Q: What does PBEsol give for CsTlAs2F12 [P-1] (biaxial ε∥ = -1.2%, (001) plane)?
A: The calculated minimum direct band gap is 4.224 eV.

Task: estimate the PBEsol result for SnSi4C5 [P3m1] (biaxial ε∥ = +0.75%, (0001) plane).
Answer: calculated minimum direct band gap 2.364 eV

Q: What does HSE06@PBE give for CdS [P63mc]?
A: The calculated minimum direct band gap is 2.046 eV.
Measurements on CdS (β, zincblende, F-43m) find a band gap of 2.5 eV.

Q: What does PBE0@PBE give for cubic Ca3NAs?
A: The calculated minimum direct band gap is 2.398 eV.